{"compound": "CaC2-type barium dioxide", "method": "AM05+U", "computed maximum gap around the Fermi energy [eV]": 2.157, "computed HOMO-LUMO energy gap ΔEHL [eV]": 2.157}
{"compound": "Ca3YAu4", "space_group": "#229", "system": "neutral vacancy on the Ca sublattice (V_Ca), 32-atom supercell", "method": "DFT-PBEsol", "electronic density of states near the Fermi level (within about 0.4 eV) [states/eV per atom]": 0.637}
{"compound": "AcHO2", "space_group": "#4", "system": "(100)-oriented surface, 17.0 Å thick film", "method": "DFT-PBEsol", "computed minimum vertical band gap [eV]": 3.422}
{"compound": "NaCl-type gallium monotelluride", "system": "Ga-site Si (Si_Ga), 1/27 substitution", "method": "DFT-r2SCAN", "energy of substitution [eV]": 1.07}